DFT results

In₄Se₃S [Pm] by DFT-PBEsol -> polycrystalline longitudinal sound velocity 3.097 km s⁻¹, speed of sound (shear waves, polycrystal) 1.789 km s⁻¹, Debye temperature from elastic constants 202.3 K
PrCd₃ [Fm3̄m] by MACE-MPA-0 (machine-learned potential) (remark: not the ground state) -> polycrystalline longitudinal sound velocity 3.145 km s⁻¹, speed of sound (shear waves, polycrystal) 1.651 km s⁻¹, Debye temperature from elastic constants 189.1 K
cubic HgTe [F4̄3m] by DFT-PBEsol (remark: doubtful: the k-mesh, or the interpolation on it, may be too coarse) -> polycrystalline longitudinal sound velocity 2.720 km s⁻¹, speed of sound (shear waves, polycrystal) 1.195 km s⁻¹, Debye temperature from elastic constants 123.0 K; vs experiment: longitudinal speed of sound = 2.76 km/s (298 K), Debye temperature = 143 K (cubic)
cubic antiperovskite Ca₃GeO [Pm3̄m] by DFT (LDA) (remark: doubtful) -> polycrystalline longitudinal sound velocity 6.436 km s⁻¹, speed of sound (shear waves, polycrystal) 4.003 km s⁻¹, Debye temperature from elastic constants 487.4 K